formula	space group	case	method	remark	electron effective mass m* [m0]
trigonal Ba$_2$SrSi$_6$N$_2$O$_{12}$	P3, trigonal	pressurized to 12 GPa	DFT (r2SCAN)	-	0.59
orthorhombic TaNbO$_5$	Pmc2$_1$, orthorhombic	uniaxial ε_[010] = +1.5%, ε$_⊥$ = 0	DFT (PBE)	doubtful	1.13
monoclinic Mg$_2$CdHgTe$_4$	Cm, monoclinic	biaxial ε$_∥$ = -1.5%, (001) plane	mBJ	-	0.20
trigonal Pb$_2$CaI$_6$	P3m1, trigonal	-	r²SCAN+D3(BJ)	-	0.37
trigonal elemental selenium (Se)	P3$_1$21, trigonal	-	PBE+D3(BJ)	-	0.10
monoclinic Mg$_4$ZrHfO$_8$	C2/m, monoclinic	-	DFT (PBE)	-	1.20
monoclinic GeSiAs$_2$O	Cc, monoclinic	-	DFT (PBEsol)	-	0.34
TiGe2O6	C2	+1.5% uniaxial strain along [001]	optB88-vdW	-	1.40